Calculations on a Si dangling bond (backed by three Si, a centre of the Pb family) with added O near the interface of SiO$_2$/Si$_{0.75}$Ge$_{0.25}$(110) interface with the Si$_{0.75}$Ge$_{0.25}$ strained to Si (z = 0.8 Å into Si$_{0.75}$Ge$_{0.25}$, with z = 0 at interface 2) with HISS (remark: one site in one model; the site was built around H, so may be tight; a lower structure may be missing; the passivant also bonds to other atoms; a nearby site is lower; a lower state of another sort isn't counted; not checked against measurements) yield a binding energy (positive if bound) relative to a free O atom (charge -1 before and after) of 5.24 eV.
With r2SCAN, we obtain for a normal Si–Si bond plus one extra O atom near the interface of SiO$_2$ with strain-relaxed Si$_{0.25}$Ge$_{0.75}$(001) (z = 0.7 Å into Si$_{0.25}$Ge$_{0.75}$, with z = 0 at interface 2) (remark: one site in one model; not checked against measurements) a binding energy (positive if bound) relative to a free O atom (charge 0 before and after) of 7.11 eV, a binding energy (positive if bound) relative to a free O atom (Fermi level at the VBM of Si0.25Ge0.75) of 7.11 eV, a binding energy (positive if bound) relative to a free O atom (Fermi level at mid-gap of Si0.25Ge0.75) of 7.11 eV and a binding energy (positive if bound) relative to a free O atom (Fermi level at the CBM of Si0.25Ge0.75) of 7.11 eV.
Calculations on a Ge dangling bond (backed by three O) with added O near the interface of GeO2 on Ge(001) (3.6 Å into the amorphous GeO2 from interface 2) with r2SCAN (remark: one site in one model; the site was built around H, so may be tight; a lower structure may be missing; the passivant also bonds to other atoms; not checked against measurements) yield a binding energy (positive if bound) relative to a free O atom (charge +1 before and after) of 5.56 eV.
Calculations on an N vacancy with added O near the interface of Al2SiO5 on GaN(0001) (1.5 Å into the GaN from interface 1, the Ga face, (0001), of GaN against Al2SiO5) with HISS (remark: one site in one model; not checked against measurements) yield a binding energy (positive if bound) relative to a free O atom (charge 0 before and after) of 7.26 eV, a binding energy (positive if bound) relative to a free O atom (charge -1 before and after) of 6.53 eV and a binding energy (positive if bound) relative to a free O atom (Fermi level at the CBM of GaN) of 6.66 eV.
Calculations on a Si dangling bond (backed by three N) with added O near the interface of Si3N4 on the polar faces of Al0.25Ga0.75N (1.0 Å into the amorphous Si3N4 from interface 2, the N face, (000-1), of Al0.25Ga0.75N against Si3N4) with HISS (remark: one site in one model; the site was built around H, so may be tight; a lower structure may be missing; the passivant also bonds to other atoms; its rebonding leaves an atom further out short of a bond; not checked against measurements) yield a binding energy (positive if bound) relative to a free O atom (charge +1 before and after) of 5.48 eV, a binding energy (positive if bound) relative to a free O atom (Fermi level at the VBM of Al0.25Ga0.75N) of 5.48 eV and a binding energy (positive if bound) relative to a free O atom (Fermi level at mid-gap of Al0.25Ga0.75N) of 5.48 eV.
With HISS, we obtain for an N vacancy with added O near the interface of SiO2 on GaN(1-100) (0.5 Å into the GaN from interface 1) (remark: one site in one model; the defect moves or rebonds away from this site; includes a wider rearrangement of the stack; not checked against measurements) a binding energy (positive if bound) relative to a free O atom (Fermi level at the VBM of GaN) of 3.14 eV and a binding energy (positive if bound) relative to a free O atom (Fermi level at mid-gap of GaN) of 7.20 eV.
Calculations on the sulfur-vacancy–oxygen complex near the interface of amorphous-HfO$_2$-capped monolayer MoS$_2$ (1.5 Å from interface 1, on the MoS$_2$ monolayer side) with r2SCAN+rVV10 (remark: one site in one model; not checked against measurements) yield a binding energy (positive if bound) relative to a free O atom (charge 0 before and after) of 7.14 eV, a binding energy (positive if bound) relative to a free O atom (Fermi level at the VBM of monolayer MoS2) of 7.14 eV and a binding energy (positive if bound) relative to a free O atom (Fermi level at mid-gap of monolayer MoS2) of 7.14 eV.